Within r2SCAN+rVV10, tetragonal HfO₂(101) on top of wurtz-stannite Cu₂CdSiSe₄(110) is found to have a work of separation of 0.455 J/m2, a minimum interfacial distance of 2.32 Å and an interfacial dipole energy of -0.199 eV.
Fm-3m NdSb(100) on Fm-3m Al(100) was studied in r2SCAN+rVV10, where its work of separation equals 1.11 J/m2, its minimum interfacial distance equals 2.81 Å and its ΔΦ (NdSb relative to Al) equals -0.381 eV.